gaseous CuF2, name: copper difluoride
functional: binary-encounter-Bethe (BEB) theory on G0W0 levels//ωB97X-D3(BJ)
remark: not checked against measurements
total electron-impact ionization cross section at 200 eV: 5.41 Å²
total electron-impact ionization cross section at 500 eV: 3.85 Å²
total electron-impact ionization cross section at 1000 eV: 2.56 Å²